Computed values

## L12 PtNi₃ in No. 221, P = 6 GPa
MEAM (force field) results
volume: 12 Å^3/atom

## La₂LuScO₆ in No. 8
GGA-PBE results
calculated density: 6.238 g/cm^3
average nearest-neighbor distance ⟨dNN⟩: 2.176 Å
lattice parameter a: 13.07 Å
b: 3.768 Å
lattice parameter c: 6.512 Å
β (conventional cell): 99.76 °

## Be₉Hf₆Ni₈Ga₆ in No. 225
GGA-PBE results
maximum local spin moment: 0.000 Bohr magnetons

## diantimony tetroxide in No. 136
r²SCAN results
calculated density: 6.311 g/cm^3
average nearest-neighbor distance ⟨dNN⟩: 2.126 Å
lattice parameter a: 4.917 Å
lattice parameter c: 3.347 Å
mean distance d_avg of the 6 nearest atoms from the Sb site: 2.142 Å
measured: SbO2 (phase not stated): density 6.64 g/cm³ (artificial, from specific gravity)

## K2NaCl3 in P-3m1
r²SCAN results
theoretical direct band gap: 5.844 eV

## WSnSe₄ in No. 31, P = 1 GPa
rev-vdW-DF2 results
lattice parameter a: 3.565 Å
b: 6.891 Å
lattice parameter c: 11.64 Å
calculated density: 7.180 g/cm^3
average nearest-neighbor distance ⟨dNN⟩: 2.549 Å
shortest Sn nearest-neighbour distance: 2.714 Å

## ordered Ge₂.₅Si₀.₅N₄ in No. 216
GGA-PBEsol results
lattice parameter a: 8.151 Å
calculated density: 6.173 g/cm^3
average nearest-neighbor distance ⟨dNN⟩: 1.883 Å

## La₂NiMnS₆ in No. 225
LDA results
D(E) averaged from about 0.2 eV below to about 0.2 eV above EF: 0.339 states/eV per atom
DOS spin polarization near EF: -12.65 %
maximum local spin moment: 2.755 Bohr magnetons

## TbAu2In in Fm-3m
GGA-PBE results
calculated density: 12.70 g/cm^3
average nearest-neighbor distance ⟨dNN⟩: 3.049 Å
lattice parameter a: 7.042 Å
mean distance d_avg of the 8 nearest atoms from the Tb site: 3.049 Å
measured: a = 6.913 Å (Heusler type, 298 K, cubic cell doubled relative to CsCl cell)

## ordered Ga₀.₅Al₀.₅Sb in No. 8
RPBE results
theoretical band-gap energy: 0.6 eV

## Cd₂HgZn₂S₅ in No. 8
PET-MAD-S 1.6 (machine-learned potential) results
lowest zone-center optical phonon frequency (negative if imaginary): 24.32 cm-1

## CdMnS₂ in No. 8
GGA-PBEsol results
remark: without LO-TO splitting
highest Γ-point phonon frequency: 309 cm-1

## Hf₃TaTi₂N₆ in No. 12, under biaxial strain of -3% in the (001) plane
r²SCAN results
D(E) averaged from about 0.4 eV below to about 0.4 eV above EF: 0.377 states/eV per atom
strain-induced change in total energy: 39.11 meV/atom
average of the two in-plane principal stresses (tension taken as positive): -19.72 GPa

## GdYPt₂Sb₂ in No. 160
PET-OMat-S (machine-learned potential) results
lowest zone-center optical phonon frequency (negative if imaginary): 60.70 cm-1

## TiRu3O8 in P2/m
r2SCAN+D3(BJ) results
D(E) averaged from about 0.4 eV below to about 0.4 eV above EF: 0.531 states/eV per atom

## InTaO4 in Cmmm
GGA-PBEsol results
theoretical direct band gap: 2.340 eV

## NbMo in No. 65
SCAN results
volume: 17 Å^3/atom

## 4H-silicon carbide, under uniaxial strain of +2% in the [112̄0] direction
LAK results
strain-induced change in total energy: 6.317 meV/atom
σ_uniaxial (tensile > 0): 9.684 GPa

## copper(I) bromide, 2D sheet, at the lattice parameters of CuI
GGA-PBEsol results
direction-averaged hole mass mh (harmonic mean): 2.002 mₑ

## Ca₂CdSnH₈ in No. 99
PBE+D3(BJ) results
volume: 12 Å^3/atom

## MnVC₂ in No. 38
GGA-PBEsol results
lattice parameter a: 2.588 Å
lattice parameter c: 7.145 Å
calculated density: 6.801 g/cm^3
average nearest-neighbor distance ⟨dNN⟩: 1.804 Å

## Rb₃Mn₈O₁₇ in No. 8
PBE+U results
volume: 13 Å^3/atom

## NbOSe in No. 65
LDA results
remark: doubtful: it includes the strain energy of another functional's geometry
formation energy from the elements: -1.7 eV/atom

## Ti2S3Se in Cm
PBE+D3(BJ) results
remark: doubtful
D(E) averaged from about 0.2 eV below to about 0.2 eV above EF: 0.304 states/eV per atom